hydroxylated bixbyite In2O3(111) with a bridging OH coverage of 3.4 per nm², in which 0.6 OH per nm² have been replaced by Br, surface area of 1.78 nm² per cell | r2SCAN+rVV10 | ΔV_vac relative to the unmodified surface, referenced to the bulk-like potential in the slab interior: 0.37 eV
fluorinated m-ZrO2(-111) with 18.0 F/nm², reaction Zr(Me2amd)* + 3 F* → Zr vacancy + ZrF3(Me2amd)(g) (Me2amd = N,N'-dimethylacetamidinate) at a top Zr atom (originally bonded to already come out onto the surface, 6.4 Å from its site, and has 6 F), reconstructed surface, 1.33 nm² cell | ωB97M-V//r2SCAN+rVV10 (remark: not checked against measurements; includes a rearrangement of the surface; the surface has many rebuilt forms, and lower ones may exist; the surface is metastable, as it has a lower form) | desorption energy of the volatile etch product: 3.10 eV
Bi2Ge3Te6 in #160, cell and coordinates from the r²SCAN meta-GGA | PBEsol + Boltzmann transport with a constant mean free path (remark: the same calculation in r2SCAN missed its lab check; without dispersion, so weakly bound layers or chains may lie too far apart; it has a gap, or nearly one, in some functional, so may be no metal; a component's sign depends on the scattering that is assumed) | ordinary Hall coefficient for B ∥ a and ωcτ ≪ 1 at 295 K (RH < 0 for electrons): -172 ×10⁻¹⁰ m³/C | weak-field ordinary Hall constant at 295 K for a c-axis field (positive if hole-like): 17.8 ×10⁻¹⁰ m³/C | directionally averaged low-field Hall coefficient R0 at T = 295 K: -109 ×10⁻¹⁰ m³/C
the gas-phase dissociation InPhCl2⁺ → InCl2⁺ + Ph | ωB97M-V//ωB97X-D3(BJ) (remark: not checked against measurements) | dissociation energy (T = 0 K): 1.94 eV
amorphous InGaZnO4 (cooled at 270 K/ps), O atom (bonded to 2 In and 2 Ga; 2.46 Å from the defect) at an O vacancy holding two H (charge 0; as two H on metals; the missing O was bonded to 2 In and 1 Ga; nearest metals Ga at 1.8 Å, In at 2.3 Å, Zn at 2.8 Å, In at 2.9 Å and Zn at 3.5 Å) | r2SCAN (remark: not checked against measurements; a learned potential made the glass; includes a lasting rearrangement of the glass; with the core hole its sign may differ) | ΔEB(O 1s, initial state) with respect to the pristine-film O average: 0.33 eV | ΔEB(O 1s, initial state) with respect to the same site in the defect-free cell: -0.12 eV
the aqueous cleavage of the B-O bond of B(OH)2-OB(OH)2 (a cluster model of B2O3) by water, 3 further explicit waters, in pure water, associative path | r2SCAN-D4/SMD//B3LYP-D4 (remark: this method missed its lab check) | ΔG of the product complex vs. separated reactants (25 °C): -0.5 kJ/mol
amorphous In-Ga-Zn-O (In:Ga:Zn = 1:2:1), O atom (bonded to 1 In, 1 Ga and 2 Zn; 3.39 Å from the defect) at an O vacancy holding two H (charge 0; as two H on metals; the missing O was bonded to 1 In, 2 Ga and 1 Zn; nearest metals Zn at 1.9 Å, Ga at 2.0 Å, In at 2.2 Å, Ga at 3.0 Å and Ga at 3.2 Å) | HSE06 on r2SCAN geometries (remark: such values missed their lab check; a learned potential made the glass; includes a lasting rearrangement of the glass) | oxygen-17 quadrupolar coupling C_Q: 3.68 MHz
first transition state in the aqueous oxidation of the Si-Si bond of Si(OH)-Si across the dimer of a nine-atom cage cut from Si(100) and capped with H (a cluster model of silicon) by H2O2, 3 further explicit waters, etchant at 1 mol/L, multistep oxidation; at this point: Si-O forms and H transfer | B3LYP-D4/C-PCM | Si–Si_LG distance (LG: leaving group): 2.397 angstrom | absolute value of the imaginary frequency: 230 cm⁻¹ | Si···O distance for the bond being formed: 2.017 angstrom | attack angle relative to the bond to the leaving group: 83 °
the aqueous cleavage of the Si-O bond of Si(OCH3)2(CH=CH2)-OCH3 by acid hydrolysis with H3O⁺, 3 further explicit waters, etchant at 1 mol/L, associative path | B3LYP-D4/C-PCM (remark: this method missed its lab check; probably too high, as the hydronium must stay beside the bond) | Gibbs free energy rise ΔG (25 °C, between the two barrier-defining points of ωB97M-V): 81.1 kJ/mol
gaseous Ru(Me-amd)2(CO), name: carbonylbis(N,N'-dimethylacetamidinato)ruthenium | binary-encounter-Bethe (BEB) theory on Hartree-Fock orbitals with an ωB97M-V threshold (remark: not checked against measurements; Hartree-Fock's electronic state may differ from DFT's) | total EI cross section (50 eV): 33.6 Å² | total EI cross section (70 eV): 36.1 Å² | total EI cross section (100 eV): 35.7 Å² | total EI cross section (200 eV): 29.0 Å² | total EI cross section (500 eV): 17.3 Å² | total EI cross section (1000 eV): 10.6 Å²
MoSi2 in #139, freestanding 1.13 nm (110) film, 5 atomic layers thick, top surface covered by an ordered oxygen overlayer at 5.6 atoms nm⁻², T = 300 K, current ∥ [1-1-1] | RPBE on rescaled r2SCAN geometries (remark: not checked against measurements) | G_ball/W: 3.88 G₀/nm | ballistic Landauer conductance per cross-sectional area G/A: 0.263 ×10¹⁵ S/m² | ballistic conductance per unit area relative to bulk: 1.81 | relative conductivity σ/σ_bulk (constant-τ approximation, same τ for both): 1.04 | ballistic conductance relative to the clean film along the same crystal direction: 0.809
reaction ring-C6* → chain-C6* on Al-terminated γ-TiAl(110), chain-C6: a chain of bare carbon atoms, ring-C6: a ring of bare carbon atoms | RPBE//rev-vdW-DF2 (remark: not checked against measurements; the surface itself rearranges) | reaction energy E_rxn, non-interacting separate adsorbates: -1.79 eV
a free-standing (001) film of 8 cation layers cut from monoclinic (P21/c) HfO2, with 2 H2O taken up on each face per 26 Å² cell | LDA on r2SCAN+rVV10 geometries (remark: the same calculation in r2SCAN+rVV10 missed its lab check) | surface energy σ (mean of both faces, relative to the crystal and free H2O at 0 K): -0.40 J/m^2 | average adsorption energy E_ads per H2O molecule, referenced to the clean slab (negative if favourable): -1.966 eV
ZnCl2 bulk in Pna21, etch reaction ZnCl2(s) + CH4(g) → ZnCl(CH3)(g) + HCl(g) | ωB97M-V//r2SCAN+rVV10 (remark: only r2SCAN+rVV10 has a lab check's verdict) | energy of the overall reaction per atom removed: 2.92 eV
bare Cu(111) surface, HfCl4 adsorbed on a full inhibitor layer of 2,2,6,6-tetramethyl-3,5-heptanedione (enol) (bound by Hthd → C11H19O2* + ½ H2; 1.3 per nm²), less one molecule per cell,, at a gas pressure of 10 Pa, in a 1.48 nm² simulation cell | transition-state theory on r2SCAN+rVV10 (remark: not checked against measurements; with estimated vibrations) | log10 of the equilibrium fractional coverage of the molecular (non-dissociated) precursor state at 250 °C, ignoring its reactions: 0.0
AlCl3 on freestanding 1L-WSe2, molecular adsorption, coverage 0.66 nm⁻² | r2SCAN+rVV10 (remark: not checked against measurements) | ΔE_ads relative to ½ Al2Cl6(g): -0.04 eV